clean Ru(0001), ordered monolayer of C6H6O (R-OH → RO* + ½ H2, R = phenyl); rev-vdW-DF2 (remark: this kind of calculation missed its lab check; at one density or more, a ring has leant over, and binds through its carbons); coverage Γ of lowest E per molecule (tested at 3.17, 3.97 and 4.54) 3.97 molecules/nm²
(001) face of bare monoclinic HfO₂, ordered monolayer of the carboxylic acid C8H8O2 (R-COOH → RCOO* + H*, R = benzyl, H* on a surface anion); optB88-vdW on rev-vdW-DF2 geometries (remark: this kind of calculation missed its lab check; at one density or more, includes a rearrangement of the surface); grafting density σ with the lower energy per molecule (tested at 2.53 and 3.79) 2.53 molecules/nm²
hexagonal La₂O₃, clean (0001) surface, ordered monolayer of the amine C8H19N (R-NH2 → RNH2*, R = octyl); BEEF-vdW on rev-vdW-DF2 geometries (remark: this kind of calculation missed its lab check); coverage Γ of lowest E per molecule (tested at 2.99, 3.74 and 4.99) 2.99 molecules/nm²
uncoated rutile-phase TiO₂(110), ordered monolayer of the sulfonic acid C12H26O3S (R-SO3H → RSO3* + H*, R = dodecyl, H* on a surface anion); optB88-vdW on rev-vdW-DF2 geometries (remark: this kind of calculation missed its lab check; sensitive to the slab's thickness; at one density or more, not every molecule is bonded to the surface; at one density or more, protons moved, so the layer isn't quite the equation's product); coverage Γ of lowest E per molecule (tested at 2.61, 3.49 and 5.23) 2.61 molecules/nm²
adsorbate-free β-phase Ga₂O₃(010), ordered monolayer of the amine C8H19N (R-NH2 → RNH2*, R = octyl); r2SCAN+rVV10 on rev-vdW-DF2 geometries (remark: this kind of calculation missed its lab check; at one density or more, includes a rearrangement of the surface); coverage Γ of lowest E per molecule (tested at 1.46, 2.91 and 4.37) 1.46 molecules/nm²
H-terminated diamond(111), with one H on each top C atom, ordered monolayer of the alkene C6H12 (C-H* + R-CH=CH2 → C-CH2CH2R*, R = butyl); BEEF-vdW on rev-vdW-DF2 geometries (remark: this kind of calculation missed its lab check); coverage Γ of lowest E per molecule (tested at 3.65, 4.56 and 5.21) 4.56 molecules/nm²
clean Co(0001), ordered monolayer of the phosphonic acid C10H6F17O3P (R-PO(OH)2 → RPO3* + H2, R = 1H,1H,2H,2H-perfluorodecyl); r2SCAN+rVV10 on rev-vdW-DF2 geometries (remark: this kind of calculation missed its lab check); coverage Γ of lowest E per molecule (tested at 2.72, 3.17 and 3.81) 3.81 molecules/nm²
bare tetragonal SrTiO3(001), TiO2-ended, ordered monolayer of the alcohol C8H18O (R-OH → RO* + H*, R = octyl, H* on a surface anion); r2SCAN+rVV10 on rev-vdW-DF2 geometries (remark: this kind of calculation missed its lab check); grafting density σ with the lower energy per molecule (tested at 3.3 and 4.95) 3.30 molecules/nm²
clean Ta(110), ordered monolayer of the amine C10H6F17N (R-NH2 → RNH2*, R = 1H,1H,2H,2H-perfluorodecyl); r2SCAN+rVV10 on rev-vdW-DF2 geometries (remark: this kind of calculation missed its lab check); coverage Γ of lowest E per molecule (tested at 2.61, 3.26 and 3.72) 2.61 molecules/nm²
(001) face of bare monoclinic WO₃, ordered monolayer of the phosphonic acid C11H26NO3P (R-PO(OH)2 → RPO3H* + H*, R = 11-aminoundecyl, H* on a surface anion); optB88-vdW on rev-vdW-DF2 geometries (remark: this kind of calculation missed its lab check; at one density or more, protons moved, so the layer isn't quite the equation's product); grafting density σ with the lower energy per molecule (tested at 1.84 and 3.69) 3.69 molecules/nm²
clean Mo(110), ordered monolayer of the thiol C11H25NS (R-SH → RS* + ½ H2, R = 11-aminoundecyl); r2SCAN+rVV10 on rev-vdW-DF2 geometries (remark: this kind of calculation missed its lab check); coverage Γ of lowest E per molecule (tested at 3.58, 4.09 and 4.77) 3.58 molecules/nm²
clean Nb(110), ordered monolayer of the phosphonic acid C6H7O3P (R-PO(OH)2 → RPO3H* + ½ H2, R = phenyl); BEEF-vdW on rev-vdW-DF2 geometries (remark: this kind of calculation missed its lab check; at one density or more, a packing that reacted further is lower, so the layer may not last; at one density or more, a ring has leant over, and binds through its carbons; at one density or more, a proton has passed between the heads, so the equation gives their average form); coverage Γ of lowest E per molecule (tested at 3.72, 4.34 and 5.21) 4.34 molecules/nm²